First-principles data

Calculations on a C atom (in C4H10Ga; bonded to 2 H, C and Ga; one of 2 alike) of the adsorbed product of the step O-H* + GaEt3 → O-GaEt2* + C2H6 on hydroxyl-covered monoclinic HfO<sub>2</sub>(-111) with OH densities of 2.3 nm⁻² (terminal) and 2.3 nm⁻² (bridging) (surface coverage 0.76 nm⁻²) with PBEsol ΔSCF on r²SCAN+rVV10 geometries (remark: its lab check passed, but had no case like this; the product may have lower forms) yield a C 1s core-level binding energy (CLBE, from the surface's pre-adsorption vacuum level, aligned to one measured peak) of 288.85 eV.